r2SCAN+rVV10 predicts that Ir/Ir(111), single adatom at a B-type step with alternating Ir and Mg edge atoms (remark: the adatom is metastable, as it's lower once it enters or rearranges the surface; the added element's arrangement is assumed) has a shortest distance to an Ir atom at the bottom of the step of 2.46 Å, a Bader charge at the step's foot of -0.35 e and an absolute value of the Hirshfeld magnetic moment at the step's foot of 0.12 Bohr magnetons.